Calculated properties

1. RP-phase Ba$_5$Zr$_4$O$_{13}$, C2/c space group, no applied stress, a ≤ b in the frame of the ideal RP cell: GGA-PBEsol (remark: the same calculation in r2SCAN+rVV10 missed its lab check; its symmetry isn't settled) soft-mode frequency along the a axis 96 cm-1, soft-mode frequency ω$_s$ in the b direction 96 cm-1, soft phonon frequency for polarization along c 120 cm-1, relative weight of the soft mode in the phonon part of the permittivity (E ∥ a) 0.12, ratio of the soft-mode dielectric strength to the ionic permittivity along b 0.12, soft-mode fraction of the ionic dielectric constant along c 0.41
2. Ruddlesden-Popper Sr$_4$Ti$_3$O$_{10}$ supercell (2 f.u.) in which Pb replaces 2 of the Sr atoms, lowest-energy ordering found, stress-free, space group P1, RP reference cell with a ≤ b: GGA-PBEsol (remark: the same calculation in r2SCAN+rVV10 missed its lab check; functionals disagree on whether it's polar; the cell is polar, so this may be a frozen ferroelectric's response) soft-mode frequency along the a axis 57 cm-1, soft-mode frequency ω$_s$ in the b direction 47 cm-1, soft phonon frequency for polarization along c 65 cm-1, relative weight of the soft mode in the phonon part of the permittivity (E ∥ a) 0.34, ratio of the soft-mode dielectric strength to the ionic permittivity along b 0.56, soft-mode fraction of the ionic dielectric constant along c 0.22
3. rutile TiO$_2$ supercell (16 formula units) with 1 S substituting for O, stress-free, space group Fmm2, the ideal rutile cell's axes a ≤ b: DFT-LDA (remark: the same calculation in r2SCAN+rVV10 missed its lab check; the rutile cell can't hold a distortion that may lower it; the cell is polar, so this may be a frozen ferroelectric's response; undoped rutile TiO2 comes out much too soft) soft-mode frequency along the a axis 39 cm-1, soft-mode frequency ω$_s$ in the b direction 39 cm-1, soft phonon frequency for polarization along c 49 cm-1, relative weight of the soft mode in the phonon part of the permittivity (E ∥ a) 0.51, ratio of the soft-mode dielectric strength to the ionic permittivity along b 0.51, soft-mode fraction of the ionic dielectric constant along c 0.66
4. anatase TiO2 with 4 Mg for Ti and 8 Sb for Ti in 12 formula units, lowest arrangement found, stress-free, space group Cm, the ideal anatase cell's axes a ≤ b: DFT-LDA (remark: the same calculation in r2SCAN+rVV10 missed its lab check) soft-mode frequency along the a axis 274 cm-1, soft-mode frequency ω$_s$ in the b direction 266 cm-1, soft phonon frequency for polarization along c 429 cm-1, relative weight of the soft mode in the phonon part of the permittivity (E ∥ a) 0.12, ratio of the soft-mode dielectric strength to the ionic permittivity along b 0.30, soft-mode fraction of the ionic dielectric constant along c 0.27
5. MgO:Be (rock salt, 6 Be_Mg in 16 f.u.), lowest-energy configuration found, zero stress, space group P1, pseudocubic axes with a ≤ b ≤ c: DFT-LDA (remark: the same calculation in r2SCAN+rVV10 missed its lab check; the rock-salt cell is probably only metastable; the rock-salt cell is far from its ideal form) soft-mode frequency along the a axis 609 cm-1, soft phonon frequency for polarization along c 118 cm-1, relative weight of the soft mode in the phonon part of the permittivity (E ∥ a) 0.10, soft-mode fraction of the ionic dielectric constant along c 0.51
6. 8-formula-unit perovskite BaZrO$_3$ supercell with 1 La_Ba and 1 K_Ba, zero-stress geometry in P$\bar{4}$m2, lowest-energy atomic arrangement found, axes chosen so that a$_{pc}$ ≤ b$_{pc}$ ≤ c$_{pc}$: GGA-PBEsol (remark: the same calculation in r2SCAN+rVV10 missed its lab check) soft-mode frequency along the a axis 64 cm-1, soft-mode frequency ω$_s$ in the b direction 64 cm-1, soft phonon frequency for polarization along c 60 cm-1, relative weight of the soft mode in the phonon part of the permittivity (E ∥ a) 0.14, ratio of the soft-mode dielectric strength to the ionic permittivity along b 0.14, soft-mode fraction of the ionic dielectric constant along c 0.20
7. (Nd, Al) co-substituted perovskite CaTiO$_3$ (1 Nd on Ca sites and 1 Al on Ti sites per 8 formula units), single SQS, zero stress, space group P1, pseudocubic axes with a ≤ b ≤ c: GGA-PBEsol (remark: the same calculation in r2SCAN+rVV10 missed its lab check; the perovskite cell's tilts and polarity may come from its cation order; the cell is polar, so this may be a frozen ferroelectric's response) soft-mode frequency along the a axis 59 cm-1, soft-mode frequency ω$_s$ in the b direction 59 cm-1, soft phonon frequency for polarization along c 115 cm-1, relative weight of the soft mode in the phonon part of the permittivity (E ∥ a) 0.25, ratio of the soft-mode dielectric strength to the ionic permittivity along b 0.41, soft-mode fraction of the ionic dielectric constant along c 0.44
8. perovskite-phase CaTiO$_3$ with 1 magnesium and 2 niobium co-substituted for titanium in every 8 formula units, lowest-energy configuration found, zero stress, space group P1, pseudocubic axes with a ≤ b ≤ c: r²SCAN+rVV10 (remark: this method missed its lab check; the cell is polar, so this may be a frozen ferroelectric's response) soft-mode frequency along the a axis 71 cm-1, soft-mode frequency ω$_s$ in the b direction 72 cm-1, soft phonon frequency for polarization along c 72 cm-1, relative weight of the soft mode in the phonon part of the permittivity (E ∥ a) 0.14, ratio of the soft-mode dielectric strength to the ionic permittivity along b 0.42, soft-mode fraction of the ionic dielectric constant along c 0.20
9. perovskite GdScO3, (111) film at +2% biaxial strain, space group P21/c, pseudocubic axes a ≤ b ≤ c: DFT-LDA (remark: the same calculation in r2SCAN+rVV10 missed its lab check; r2SCAN+rVV10 missed a lab check of how strain shifts anatase's soft mode) soft-mode frequency along the a axis 172 cm-1, soft-mode frequency ω$_s$ in the b direction 172 cm-1, soft phonon frequency for polarization along c 139 cm-1, relative weight of the soft mode in the phonon part of the permittivity (E ∥ a) 0.22, ratio of the soft-mode dielectric strength to the ionic permittivity along b 0.22, soft-mode fraction of the ionic dielectric constant along c 0.54
10. anatase TiO2 with 1 In for Ti and 1 interstitial Li in 16 formula units, lowest arrangement found, stress-free, space group Pm, the ideal anatase cell's axes a ≤ b: r²SCAN+rVV10 (remark: this method missed its lab check; functionals give different space groups; the cell is polar, so this may be a frozen ferroelectric's response) soft-mode frequency along the a axis 58 cm-1, soft-mode frequency ω$_s$ in the b direction 25 cm-1, soft phonon frequency for polarization along c 315 cm-1, relative weight of the soft mode in the phonon part of the permittivity (E ∥ a) 0.14, ratio of the soft-mode dielectric strength to the ionic permittivity along b 0.82, soft-mode fraction of the ionic dielectric constant along c 0.23
11. RP-phase Sr$_5$Sn$_4$O$_{13}$, Cmc2_1, fully optimized at zero pressure, axes referred to the Ruddlesden-Popper aristotype, a ≤ b: DFT-LDA (remark: the same calculation in r2SCAN+rVV10 missed its lab check) soft-mode frequency along the a axis 150 cm-1, soft-mode frequency ω$_s$ in the b direction 150 cm-1, soft phonon frequency for polarization along c 156 cm-1, relative weight of the soft mode in the phonon part of the permittivity (E ∥ a) 0.13, ratio of the soft-mode dielectric strength to the ionic permittivity along b 0.13, soft-mode fraction of the ionic dielectric constant along c 0.17
12. Ruddlesden-Popper Ca4Hf3O10, (001) film at +2% biaxial strain, space group P21/c, the ideal Ruddlesden-Popper cell's axes a ≤ b: GGA-PBEsol (remark: the same calculation in r2SCAN+rVV10 missed its lab check; the Ruddlesden-Popper cell can't hold tilts that may lower it; r2SCAN+rVV10 missed a lab check of how strain shifts anatase's soft mode) soft-mode frequency along the a axis 152 cm-1, soft-mode frequency ω$_s$ in the b direction 152 cm-1, soft phonon frequency for polarization along c 120 cm-1, relative weight of the soft mode in the phonon part of the permittivity (E ∥ a) 0.16, ratio of the soft-mode dielectric strength to the ionic permittivity along b 0.16, soft-mode fraction of the ionic dielectric constant along c 0.15
13. anatase TiO2 with 1 Sc for Ti and 1 P for Ti in 16 formula units, lowest arrangement found, stress-free, space group P1, the ideal anatase cell's axes a ≤ b: GGA-PBEsol (remark: the same calculation in r2SCAN+rVV10 missed its lab check; the cell is polar, so this may be a frozen ferroelectric's response) soft-mode frequency along the a axis 58 cm-1, soft-mode frequency ω$_s$ in the b direction 43 cm-1, soft phonon frequency for polarization along c 300 cm-1, relative weight of the soft mode in the phonon part of the permittivity (E ∥ a) 0.40, ratio of the soft-mode dielectric strength to the ionic permittivity along b 0.22, soft-mode fraction of the ionic dielectric constant along c 0.12
14. perovskite superlattice with SrTiO$_3$ and SrHfO$_3$ layered parallel to the (110) plane, 2/2 superlattice, fully relaxed, space group Pc, pseudocubic axes with a ≤ b: r²SCAN+rVV10 (remark: this method missed its lab check; the cell is polar, so this may be a frozen ferroelectric's response; omits the quantum motion that keeps real SrTiO3 non-polar) soft-mode frequency along the a axis 188 cm-1, soft-mode frequency ω$_s$ in the b direction 188 cm-1, soft phonon frequency for polarization along c 156 cm-1, relative weight of the soft mode in the phonon part of the permittivity (E ∥ a) 0.16, ratio of the soft-mode dielectric strength to the ionic permittivity along b 0.16, soft-mode fraction of the ionic dielectric constant along c 0.15
15. perovskite superlattice with CaTiO$_3$ and CaHfO$_3$ layered parallel to the (111) plane, layers 3 and 1 cation planes thick, unstressed P21/c cell, pseudo-cubic axes ordered a ≤ b ≤ c: DFT-LDA (remark: the same calculation in r2SCAN+rVV10 missed its lab check) soft-mode frequency along the a axis 140 cm-1, soft-mode frequency ω$_s$ in the b direction 132 cm-1, soft phonon frequency for polarization along c 132 cm-1, relative weight of the soft mode in the phonon part of the permittivity (E ∥ a) 0.52, ratio of the soft-mode dielectric strength to the ionic permittivity along b 0.22, soft-mode fraction of the ionic dielectric constant along c 0.22
16. perovskite PbTiO3 with 2 Zr for Ti in 8 formula units, one quasi-random cell, stress-free, space group P4mm, pseudocubic axes a ≤ b ≤ c: GGA-PBEsol (remark: the same calculation in r2SCAN+rVV10 missed its lab check; functionals give different forms of the perovskite cell; the cell is polar, so this may be a frozen ferroelectric's response) soft-mode frequency along the a axis 74 cm-1, soft-mode frequency ω$_s$ in the b direction 74 cm-1, soft phonon frequency for polarization along c 145 cm-1, relative weight of the soft mode in the phonon part of the permittivity (E ∥ a) 0.61, ratio of the soft-mode dielectric strength to the ionic permittivity along b 0.61, soft-mode fraction of the ionic dielectric constant along c 0.16